We ran r2SCAN+rVV10 on a surface Zr atom (bonded to 6 O, and to O of the adsorbate; 1.8 Å below the adsorbate-free surface's top heavy atom) beside the adsorbed product of the step O-Zr(C5H5)(NMe2)2* + O3 → O-Zr(C5H5)(NMe2)(NMeCH2-OOOH)* (earlier: ZrCp(NMe2)3 binds at O-H and loses NMe2 as HNMe2) on hydroxylated monoclinic ZrO2(-111), with 4.5 bridging OH per nm² (coverage 0.75 per nm²) (remark: the product may have lower forms) and found that its minimum Zr–O bond length is 2.03 Å, its longest Zr–O bond length is 2.22 Å and its Zr–O bond length to the adsorbate is 2.45 Å.